compound  case  method  remark  initial-state Ga 1s binding-energy shift (relative to its element's mean in the defect-free film) [eV]  initial-state Ga 1s binding-energy shift (relative to the same atom without the defect) [eV]
InGaZnO4 (amorphous, low density, 4.75 g/cm³)  Ga atom (neighbours O at 1.81, 1.85 and 1.87 Å; H at 1.62 Å; nearest metal Zn at 2.71 Å; 1.62 Å from the defect) at an O vacancy holding two H (charge +2; as one H on metal and a hydroxyl; the missing O was bonded to 2 In and 1 Ga; nearest metals Ga at 1.7 Å, In at 2.0 Å, In at 2.3 Å, In at 3.6 Å and Zn at 4.6 Å)  DFT (r2SCAN)  not checked against measurements; a learned potential made the glass; without the cell's charged background, about 0.2 eV higher per unit of positive charge; with the core hole its sign may differ  0.31  0.47